Computed values

compound  system  method  remark  shortest Hf-O bond distance [Å]  maximum Hf–O bond length [Å]  surface–adsorbate Hf–O bond length [Å]
clean m-HfO2(-111)  surface Hf atom (bonded to 6 O, and to O of the adsorbate; 0.8 Å below the adsorbate-free surface's top heavy atom; one of 2 alike) beside reacted hexafluoroacetylacetone (enol) (split into C5HF6O2 (on Hf) and H (on O)), coverage 0.76 per nm²  r²SCAN+rVV10  other products may be lower  1.98  2.32  2.20